When tetragonal InMnMgO4 (space group P4_122) is calculated with r2SCAN+U, the rms displacement along one axis at 298 K (Mg) is 0.075 Å, the rms displacement along one axis at 298 K (Mn) is 0.064 Å, the rms displacement along one axis at 298 K (In) is 0.068 Å and the rms displacement along one axis at 298 K (O) is 0.076 Å.